Na4Mg2SeS3 in Amm2 by LAK (remark: doubtful: it includes the strain energy of another functional's geometry) → energy relative to the Fmm2 ordering 1.931 meV per atom
TaTi$_{3}$Zn$_{2}$Si$_{2}$ in C2/m by PET-MAD-S 1.6 (machine-learned potential) → energy relative to the Fmm2 ordering -14.92 meV per atom
Tl$_{2}$Ga$_{2}$SeTe$_{3}$ in Cmmm by WC (remark: doubtful: it includes the strain energy of another functional's geometry) → energy relative to the Fmm2 ordering -0.357 meV per atom